Task: estimate the HISS result for a Si dangling bond (backed by three O) with added OH near the interface of SiO2 on Si0.75Ge0.25(110) strained to Si (4.3 Å deep in a-SiO₂, measured from interface 2) (remark: one site in one model; the site was built around H, so may be tight; a lower structure may be missing; not checked against measurements).
Answer: passivation reaction energy (negative if exothermic) exchanging atoms with O2 molecules and H2 molecules (Fermi level at mid-gap of Si0.75Ge0.25) -5.65 eV and passivation reaction energy (negative if exothermic) from H2O, releasing 1/2 H2 (Fermi level at mid-gap of Si0.75Ge0.25) -2.89 eV

Q: What does r²SCAN give for a Si dangling bond (backed by two Ge and one Si) with added OH near the interface of HfO2/SiO2 on Si0.75Ge0.25(001) strained to Si (0.6 Å into the Si₀.₇₅Ge₀.₂₅ from interface 4, lower (001) face of Si₀.₇₅Ge₀.₂₅ against SiO₂) (remark: one site in one model; the site was built around H, so may be tight; a lower structure may be missing; not checked against measurements)?
A: The passivation reaction energy (negative if exothermic) exchanging atoms with O2 molecules and H2 molecules (Fermi level at mid-gap of Si0.75Ge0.25) is -3.87 eV and the passivation reaction energy (negative if exothermic) from H2O, releasing 1/2 H2 (Fermi level at mid-gap of Si0.75Ge0.25) is -1.39 eV.

Q: What does HISS give for a Si dangling bond (backed by three O) with added OH near the interface of SiO2 on the polar faces of 4H-SiC (4.6 Å into the a-SiO₂ from interface 1, (0001) Si face of 4H-SiC in contact with SiO₂) (remark: one site in one model; the site was built around H, so may be tight; a lower structure may be missing; not checked against measurements)?
A: The passivation reaction energy (negative if exothermic) exchanging atoms with O2 molecules and H2 molecules (Fermi level at mid-gap of 4H-SiC) is -5.19 eV and the passivation reaction energy (negative if exothermic) from H2O, releasing 1/2 H2 (Fermi level at mid-gap of 4H-SiC) is -2.43 eV.

Task: estimate the r²SCAN result for a Si dangling bond (backed by two Si and one O) with added OH near the interface of HfO2 on Si(001) (0.5 Å below the upper HfO₂/Si(001) interface (interface 1), in the Si) (remark: one site in one model; the site was built around H, so may be tight; a lower structure may be missing; not checked against measurements).
Answer: passivation reaction energy (negative if exothermic) exchanging atoms with O2 molecules and H2 molecules (Fermi level at mid-gap of Si) -4.85 eV and energy of the passivation reaction consuming H₂O and liberating 1/2 H₂, for a Fermi level in the middle of the Si gap (negative values exothermic) -2.36 eV